First-principles data

1. intermetallic Mg4GaSn(101) surface (P4/mmm, tetragonal), thickness t = 15.2 Å: HSE06 hybrid DFT electron work function 3.7 eV
2. Sc3Ru2Ir (P4/mmm), (110) surface, 4.5 Å film: r2SCAN meta-GGA electron work function 3.1 eV
3. niobium carbide (Nb2C), (010)-oriented slab, around 8 Å in thickness: DFT (PBEsol) electron work function 3.5 eV
4. intermetallic Sr2Pd2Bi3, (100)-oriented slab, slab thickness of about 11 Å, indexed in the ordered cell, Bi atoms nearest the surface replaced with P: TM (remark: doubtful) electron work function 2.9 eV
5. strontium scandium phosphide (SrScP) (P4/nmm, tetragonal), (100)-oriented surface, thickness t = 22.9 Å: DFT (PBEsol) electron work function 3.1 eV
6. LaNi3Zn2, (110) film, about 12 Å thick (on the ordered crystal's own axes), with Co for the outermost Ni: HSE12 (remark: doubtful) electron work function 3.5 eV
7. ZrRh3Ge2 (P63/mmc), (10-10) surface, 3.7 Å film: r2SCAN meta-GGA electron work function 4.6 eV
8. CoPTe(100) surface (Pmn21, orthorhombic), thickness t = 5.4 Å: DFT (PBEsol) electron work function 4.8 eV
9. intermetallic Ba2AgCu(010) surface (P21/m, monoclinic), thickness t = 4.6 Å: DFT-LDA electron work function 1.6 eV
10. intermetallic CaAuIn(100) surface (Pnma, orthorhombic), thickness t = 10.9 Å: r2SCAN meta-GGA electron work function 2.7 eV
11. cobalt nickel telluride (CoNi2Te2) (Ibam, orthorhombic), (010)-oriented surface, thickness t = 20.7 Å: HSE06 hybrid DFT electron work function 4.6 eV
12. intermetallic BaMg3(0001) surface (P63/mmc, hexagonal), thickness t = 10.7 Å: HSE06 hybrid DFT electron work function 3.2 eV
13. tantalum niobium carbide (TaNb2C2) (R-3m, rhombohedral), (11-20)-oriented surface, thickness t = 9.4 Å: HSEsol+SOC electron work function 3.4 eV
14. Mg3PtAu2 (P4/mmm), (101) surface, 12.1 Å film: DFT-LDA electron work function 4.1 eV
15. intermetallic Co4ZnGa3(110) surface (P4/mmm, tetragonal), thickness t = 6.0 Å: DFT (PBEsol) electron work function 4.9 eV
16. YbZnSn (P63mc), (10-10) surface, 11.9 Å film: optPBE-vdW electron work function 4.5 eV
17. Rh3Pt (P63/mmc), (0001) surface, 8.8 Å film: r2SCAN+SOC electron work function 5.4 eV
18. hafnium titanium telluride (Hf2TiTe6), two-dimensional crystal: r2SCAN meta-GGA electron work function 4.9 eV
19. NbCu2 (I4/mmm), (100) surface, 6.8 Å film: r2SCAN+SOC electron work function 4.3 eV
20. NbWS3Se (Pm, monoclinic), two-dimensional crystal, N = 2 layers: TM (remark: doubtful) electron work function 5.6 eV
21. intermetallic Mn2Fe5Co(11-20) surface (R3m, rhombohedral), thickness t = 4.8 Å: DFT (PBEsol) (remark: doubtful) electron work function 4.2 eV
22. Nb2Ni3Si (P63/mmc), (10-10) surface, 8.3 Å film: r2SCAN meta-GGA electron work function 4.2 eV
23. ZrPdAg (P63/mmc), (11-20) surface, 4.7 Å film: r2SCAN meta-GGA electron work function 4.2 eV
24. BaAgSn (P4/nmm), (100) surface, 12.2 Å film: PBEsol+SOC electron work function 3.1 eV
25. intermetallic CoPt5(10-10) surface (P-62m, hexagonal), thickness t = 4.1 Å: DFT (PBEsol) electron work function 5.3 eV
26. intermetallic OsAl, (110)-oriented slab, approximately 11 Å thick, with Ru on the outermost Os sites: WC electron work function 4.8 eV
27. intermetallic SrMg4Ag2(001) surface (P42/mnm, tetragonal), thickness t = 4.6 Å: vdW-DF-C09 (remark: doubtful) electron work function 2.9 eV
28. intermetallic TiNb2Mo3(100) surface (Cmm2, orthorhombic), thickness t = 9.5 Å: r2SCAN+SOC electron work function 3.7 eV
29. intermetallic Ti2TaFe(110) surface (P4/mmm, tetragonal), thickness t = 12.6 Å: r2SCAN+rVV10 electron work function 4.4 eV
30. intermetallic BaSr4Ca(101) surface (P4/mmm, tetragonal), thickness t = 13.3 Å: DFT-LDA electron work function 2.6 eV
31. intermetallic TiNiCu2, (010)-oriented slab, slab thickness of about 8 Å, indexed in the ordered cell, Cu atoms nearest the surface replaced with Pt: HSE06 hybrid DFT (remark: doubtful: the cells may differ in a second way, such as a distortion that only some of them made, so their differences needn't come from the stated change) electron work function 4.7 eV
32. Ni2SeS3 (P-3m1, trigonal), two-dimensional crystal, N = 2 layers: MS1 electron work function 5.2 eV